DFT results

Task: estimate the PET-OMat-S (machine-learned potential) result for Ga₂Al₄As₂PSb₃ (Pm).
Answer: G_VRH 32.96 GPa, VRH Young's modulus 82.62 GPa, maximum phonon frequency at Γ (simulation cell) 394.1 cm⁻¹, energy relative to the composition-weighted average of Ga₂Al₄As₃Sb₃ and Ga₂Al₄P₃Sb₃ in their Pm forms 1.708 meV per atom, Hill-averaged Poisson ratio 0.254 and Vickers hardness predicted by an empirical model 4.976 GPa

Task: estimate the LDA result for a neutral Zn vacancy in MgZnSn2O6 (R3) (40-atom cell).
Answer: average outward relaxation of the first-neighbor shell around the defect 0.117 Å and displacement d_max of the most displaced host atom 0.168 Å

Task: estimate the PET-MAD-S 1.6 (machine-learned potential) result for a neutral Ga vacancy (next to 4 N) in Ga2Al2N3As (P3m1) (32-atom cell, from the pure elements).
Answer: formation energy 2.53 eV

Task: estimate the PET-OMat-S (machine-learned potential) result for Sn₂GeSi (R3m).
Answer: G_VRH 23.20 GPa, VRH Young's modulus 59.09 GPa, C11 70.28 GPa, C12 26.42 GPa, C13 27.47 GPa and C33 91.36 GPa

Task: estimate the PET-OMAD-S (machine-learned potential) result for Zn2BVAs4 (I-4).
Answer: frequency of the lowest Γ-point optical mode (negative values denote imaginary frequencies) 61.19 cm⁻¹

Task: estimate the PBEsol result for a (001)-oriented surface of rocksalt muriate of potash (18.7 Å thick film).
Answer: avg. NN distance r_NN 3.104 Å, film thickness t from the outermost nuclear positions 15.62 Å and separation of the closest pair of atoms 3.090 Å

Q: What does r2SCAN give for a film with its surfaces parallel to the (100) planes of HfO₂ (hafnium(IV) oxide) (~9 Å thick, outermost Hf replaced by Sn)?
A: The E_vac − E_CBM is 4.62 eV.

Task: estimate the PBE+D4 result for Ga₂SeS (C2/m).
Answer: calculated band gap 1.18 eV